## SmPt4In in F-43m
r2SCAN results
main component Vzz of the EFG tensor at Pt: -30.7 ×10²¹ V/m²
EFG asymmetry parameter η at the Pt site: 0.00

## BaCu2GeS4 in P3_121, Cu_Ge defect
HSE06 results
(-/2-) CTL above the VBM: 1.03 eV
(-/2-) CTL below the CBM: 1.36 eV
(2-/3-) CTL above the VBM: 2.18 eV
(2-/3-) CTL below the CBM: 0.21 eV

## Sr7Ca2 in P-31m
r2SCAN results
Sr-4d N(EF) per eV per Sr atom: 0.33
Ca-3d N(EF) per eV per Ca atom: 0.20

## Ba2GdTaO6 in C2/m
r2SCAN + SOC results
Gd orbital magnetic moment (spin quantization axis along [1 0 0.57]): 0.016 μB
Gd orbital magnetic moment (spin quantization axis along [0.18 0 1]): 0.016 μB

## Na8Ga2O7 in P2_1/c, Mg_Ga defect, 4e (0.19, 0.72, 0.15), under optimal growth conditions for forming this defect
r2SCAN with HSE06 band edges results
remark: further charges may be stable
formation energy E_f of the defect with charge 0 for a Fermi level at the top of the valence band: 0.58 eV

## ZnO, Sn_Zn defect, under the most favorable growth conditions for the defect
r2SCAN with HSE06 band edges results
remark: further charges may be stable
formation energy E_f of the defect with charge +1 for a Fermi level at the top of the valence band: -0.85 eV

## Cs3HgCd2Br9 in P-3m1
r2SCAN+rVV10 results
main component Vzz of the EFG tensor at Hg: -0.36 ×10²¹ V/m²
EFG asymmetry parameter η at the Hg site: 0.00
Hg NQCC (absolute value): 3.35 MHz
highest nuclear quadrupole resonance frequency of mercury: 1.67 MHz

## Ba4AgI5 in Immm
r2SCAN+rVV10 results
average volume per atom: 46 Å³ per atom

## ordered Mg0.5Hg0.5O in R-3m
r2SCAN results
Hg NQCC (absolute value): 737 MHz
highest nuclear quadrupole resonance frequency of mercury: 368 MHz

## monoclinic ZrO2 in P2_1/c, Si_Zr-Cl_O complex
HSE06 results
remark: Cl_O–Si_Zr(+5) can rearrange into a lower defect; Cl_O–Si_Zr(+5) may not be converged; the host may rearrange around Cl_O–Si_Zr(+3); the host may rearrange around Cl_O–Si_Zr(+5)
(5+/3+) CTL above the VBM: 0.28 eV

## La6Mg2CoRu in Fm-3m
r2SCAN results
main component Vzz of the EFG tensor at Ru: 0.00 ×10²¹ V/m²

## Fe3Ir in Pmmn, 193Ir Mössbauer spectrum
r2SCAN results
iridium quadrupole splitting Δ: 1.18 mm/s
main component Vzz of the EFG tensor at Ir: 7.02 ×10²¹ V/m²
EFG asymmetry parameter η at the Ir site: 0.76

## BaInGeF in P4/nmm, hole-type charge carriers
HSE06 + SOC results
thermopower S with 1e+18 carriers/cm³ at room temperature: -3 μV/K
thermopower S with 1e+19 carriers/cm³ at room temperature: -2 μV/K
thermopower S with 1e+20 carriers/cm³ at room temperature: 2 μV/K

## LiPbP3O9 in P-1, calculated at 300 K
r2SCAN results
lattice thermal diffusivity: 0.68 mm²/s
anharmonic linewidth/frequency (heat-capacity-weighted, %): 3.7

## CuC2NH2Br in P-1, hole-type charge carriers
HSE06 + SOC results
thermopower S with 1e+18 carriers/cm³ at room temperature: 681 μV/K
thermopower S with 1e+19 carriers/cm³ at room temperature: 483 μV/K
thermopower S with 1e+20 carriers/cm³ at room temperature: 284 μV/K
thermopower S with 1e+21 carriers/cm³ at room temperature: 78 μV/K

## FeNi4Zn5 in P4/mmm
r2SCAN + SOC results
orbital magnetic moment of iron with spins along c: 0.062 μB
orbital moment per Fe atom (M ∥ a): 0.064 μB

## ZnxSn1−xSe (x = 0.943) in F-43m, disordered solid solution
HSE06 results
theoretical band gap: 1.2 eV

## Sc2IrIn in P4/mmm
r2SCAN results
main component Vzz of the EFG tensor at Ir: 8.05 ×10²¹ V/m²
EFG asymmetry parameter η at the Ir site: 0.00

## Ti4Ir2Cu3 in P-3m1
r2SCAN results
main component Vzz of the EFG tensor at Ir: 6.24 ×10²¹ V/m²
EFG asymmetry parameter η at the Ir site: 0.07
Ir NQCC (absolute value): 123 MHz
highest nuclear quadrupole resonance frequency of iridium: 61.6 MHz

## ordered Cd0.5Zn0.5O in P-4m2
GW (G0W0@r2SCAN) results
theoretical band gap: 1.5 eV

## Sr2PtSb2 in C2/m
r2SCAN+rVV10 results
main component Vzz of the EFG tensor at Pt: 31.6 ×10²¹ V/m²
EFG asymmetry parameter η at the Pt site: 0.02

## Ca3CoFeO6 in R-3c
r2SCAN+U results
magnetic moment: 0.0 μB per atom

## Ba2IrAl2 in R-3m, Mössbauer signal from 193Ir nuclei
r2SCAN results
iridium quadrupole splitting Δ: 1.82 mm/s
main component Vzz of the EFG tensor at Ir: 11.8 ×10²¹ V/m²
EFG asymmetry parameter η at the Ir site: 0.00

## AuTc(PO4)2 in P-1, 197Au Mössbauer spectrum
r2SCAN results
gold quadrupole splitting Δ: -2.54 mm/s
main component Vzz of the EFG tensor at Au: -22.7 ×10²¹ V/m²
EFG asymmetry parameter η at the Au site: 0.60